Simulation summary

- gaseous Ru(OC6H5)(EtCp): ωB97X-D3(BJ) total dipole moment 2.80 D
- isolated Fe⁰–Te⁰ atom pair, lowest electronic state found, positive when Te carries the partial positive charge: scalar-relativistic r²SCAN dipole moment at R = 2.2 Å -4.09 D
- gaseous GeCl2I, name: dichloroiodogermyl radical: ωB97M-V without VV10//ωB97X-D3(BJ) permanent dipole moment 1.28 D
- gaseous In(acnac)3, acnac: 4-methylamino-3-penten-2-onato: PBE0-D3(BJ) dipole moment μ 2.35 D, HOMO energy, E_HOMO -5.65 eV, theoretical frontier orbital energy gap 4.91 eV, ZPVE 1208.4 kJ mol⁻¹, S⦵(298 K) 800 J/(mol K), harmonic vibrational frequency of the most intense IR band 1579 cm^-1
- gaseous RhCl(CO)2: ωB97X-D3(BJ) total dipole moment 3.40 D
- gaseous SnMe2I, name: iododimethyltin: ωB97M-V without VV10//ωB97X-D3(BJ) permanent dipole moment 2.85 D
- gaseous Ti(hmds)(OMe)3, hmds: bis(trimethylsilyl)amido: PBE0-D3(BJ) dipole moment μ 1.13 D, HOMO energy, E_HOMO -6.88 eV, theoretical frontier orbital energy gap 6.03 eV, ZPVE 930.1 kJ mol⁻¹, S⦵(298 K) 760 J/(mol K), harmonic vibrational frequency of the most intense IR band 885 cm^-1
- gaseous Hf(NMe2)3(OMe): PBE0-D3(BJ) dipole moment μ 0.44 D, HOMO energy, E_HOMO -5.86 eV, theoretical frontier orbital energy gap 5.56 eV, ZPVE 747.3 kJ mol⁻¹, S⦵(298 K) 610 J/(mol K), harmonic vibrational frequency of the most intense IR band 2964 cm^-1
- gaseous MoHCl2, name: dichlorohydridomolybdenum: ωB97M-V without VV10//ωB97X-D3(BJ) permanent dipole moment 1.53 D
- gaseous Mo(NMe2)3, name: tris(dimethylamido)molybdenum: ωB97M-V without VV10//ωB97X-D3(BJ) permanent dipole moment 0.00 D
- gaseous Rh(acac)(C2H4)2, acac: acetylacetonato: PBE0-D3(BJ) dipole moment μ 1.60 D, HOMO energy, E_HOMO -5.96 eV, theoretical frontier orbital energy gap 4.79 eV, ZPVE 585.3 kJ mol⁻¹, S⦵(298 K) 488 J/(mol K), harmonic vibrational frequency of the most intense IR band 1644 cm^-1
- gaseous Rh(CO)2(NO), name: dicarbonyl(nitrosyl)rhodium: ωB97M-V without VV10//ωB97X-D3(BJ) permanent dipole moment 0.34 D